Computed values

Y3SiSe2 in Immm was studied in DFT (r2SCAN), where its mean Bader basin volume (Y) equals 16.1 Å³, its mean Bader basin volume (Si) equals 34.5 Å³ and its mean Bader basin volume (Se) equals 32.2 Å³.